Within rev-vdW-DF2, the band of the skeletal bend at CH bonded to two C and Ru (mixed with the bend of CH bonded to two C and Ru; skeletal bend at Ru bonded to five C and two O; the higher in wavenumber of 2 such; one mode per cell) at the reacting site before the step O-Ru(C5H5)* + H2O + H2O → O-Ru(OH)* + CpH + H2O (earlier: RuCp2 binds at O-H and loses Cp as CpH) on α-cristobalite SiO2(101) surface with 4.9 single silanol groups per nm² (slab model with a cell area of 1.6 nm²) (remark: not checked against measurements) is found to have an out-of-plane IR intensity per cell of 1.3 km/mol.